crystal & space group & functional & remark & energy relative to the composition-weighted average of KAsF4 and RbAsF4 in their C2 forms [meV/atom] \\
\hline
RbKAs2F8 & C2 & HSE06 & doubtful: it includes the strain energy of another functional's geometry & 0.216 \\